r²SCAN+D3(BJ) predicts that a sheet of Mo₄SSe₇ (space group R3m) (number of layers: 2) (remark: doubtful) has a valence band maximum below the vacuum level of 5.21 eV.
DFT-PBE gives AlGa₅P₆ (space group Cm) an average volume per atom of 20.8 Å³/atom.